We ran harmonic transition-state theory on optB88-vdW//rev-vdW-DF2 on the reaction Rh(CH2CHCHCH2)(Cp)* + O* → Rh(Cp)* + CH2CHCH(CH2)O* on Rh(100) (remark: the same calculation in rev-vdW-DF2 missed its lab check on barriers; the saddle is only one stage's, and another may be higher; a lower path, on which other bonds change too, may exist; DFT didn't follow the whole path) and found that its 300 °C reverse rate constant per site at unit coverages, log10(k/s⁻¹) is -6.8. When the reaction Ru(cyclo[C(CHCH3)CHCHCHCHCH])(chd)* → Ru(chd)* + cyclo[C(CHCH3)CHCHCHCHCH]* on Ru(0001) (chd: 1,3-cyclohexadiene) is calculated with harmonic transition-state theory on RPBE//rev-vdW-DF2 (remark: the barrier may be too low, as DFT didn't follow the whole path), the 300 °C reverse rate constant per site at unit coverages, log10(k/s⁻¹) is 0.3.